{"formula": "amorphous SiO2 with 4.1 OH per nm²", "case": "reaction O-H* + HfCp2Cl2 → O-Hf(C5H5)2Cl* + HCl (HfCp2Cl2 = dichlorobis(cyclopentadienyl)hafnium), 1.45 nm² cell", "xc": "optB88-vdW//r2SCAN+rVV10", "remark": "r2SCAN+rVV10 missed its lab check on barriers; a lower path may exist; one patch of a glass that a learned potential made; the adsorbed and transition states count from slightly different forms of the surface; the slab has a lower form", "surface reaction barrier starting from the adsorbed state [eV]": 1.03}
{"formula": "Si(111) with every top Si atom bearing a single H", "case": "etch step (*Si)GeH2Cl → *SiCl + GeH2(g) (GeH2 leaving), cell area 1.15 nm²", "xc": "r2SCAN+rVV10", "remark": "this method missed its lab check on barriers; the products lie above the transition state; the saddle covers only part of the step", "activation barrier [eV]": 1.76, "overall barrier including desorption (largest rise from any state to a later one) [eV]": 2.01}